Simulation summary

crystal & symmetry & case & method & remark & result \\
\hline
La$_{8}$Bi$_{4}$SbTe$_{3}$ & R-3m & neutral lanthanum vacancy ($\mathrm{V_{La}}$) (next to 3 Bi and 3 Te), 32-atom simulation cell, with respect to the elemental phases & r²SCAN & doubtful & defect formation enthalpy ΔH$_{f}$ 2.74 eV \\
Al$_{3}$B$_{5}$N$_{5}$P$_{3}$ & Cm & - & r2SCAN+D3(BJ) & - & length of lattice vector a 22.79 Å; lattice constant b 3.018 Å; lattice parameter c 5.064 Å; density 2.860 g/cm^3; mean distance to the closest neighbouring atom 1.664 Å; β (conventional cell) 96.65 deg \\
CdWSe4 & Pnc2 & - & LDA & doubtful: it includes the strain energy of another functional's geometry & formation energy from the elements -0.16 eV/atom \\
MnGaSn & - & (001) thin film, ≈12 Å thick, Sn → Ge substitution at the outermost Sn sites & GGA-PBEsol & - & workfunction 4.62 eV \\
Zr$_{2}$VN$_{2}$(001) surface & C2/m & 11.0 Å thick film & r²SCAN & - & workfunction 3.72 eV \\
Zr$_{3}$O$_{2}$(10-11) surface & R-3c & 11.5 Å thick film & HSE06 & - & workfunction 2.81 eV \\
Hf$_{2}$TiNi & P4/mmm & - & PET-OMat-S (machine-learned potential) & - & formation energy from the elements -0.21 eV/atom \\
Pu$_{2}$Ir$_{3}$Rh$_{3}$B$_{4}$ & P6/mmm & substitutional yttrium impurity at the plutonium site ($\mathrm{Y_{Pu}}$) (next to 6 B, 2 Pu and 12 Rh), 1 of 4 replaced & PBEsol+SOC & - & density of states N(E) averaged over approximately E$_{F}$ ± 0.4 eV 0.867 states/eV per atom; net magnetic moment of the simulation cell (spin only) 13.2 μ_B; maximum atom-resolved spin moment 4.450 μ_B; maximum on-site orbital magnetic moment (absolute value) 3.257 μ_B \\
Ti$_{4}$ZnInN$_{2}$ & P-6m2 & neutral titanium interstitial ($\mathrm{Ti_{i}}$), 32-atom simulation cell, with respect to the elemental phases & r²SCAN & - & defect formation enthalpy ΔH$_{f}$ 0.82 eV \\
stannite Cu2CdSnSe4 & I-42m & Ni substituting for Sn, 1 in 4 & PET-OMat-S (machine-learned potential) & - & ΔE$_{sub}$ 1.22 eV \\
Y$_{5}$PdAl$_{4}$(110) surface & P4/mmm & 10.0 Å thick film & vdW-DF2 & - & density of states N(E) averaged over approximately E$_{F}$ ± 0.2 eV 0.703 states/eV per atom \\
Ni2PtF8 & - & (001) film, about 8 Å thick (on the ordered crystal's own axes), with Br for the outermost F & GGA-PBEsol & - & net spin moment 0.36 μB per atom \\